Computed values

Task: estimate the r2SCAN on r2SCAN+rVV10 geometries result for a surface Ti atom (bonded to 6 O; 1.5 Å below the adsorbate-free surface's top heavy atom) beside intact adsorbed SiHCl3 on anatase TiO2(001) hydroxylated to 4.7 terminal OH groups/nm² (surface coverage 0.78 nm⁻²) (remark: the real surface's full reconstruction is left out).
Answer: ground-state QTAIM charge of Ti 2.34 e and net Bader charge of the core-ionized titanium atom, core-hole charge included 2.14 e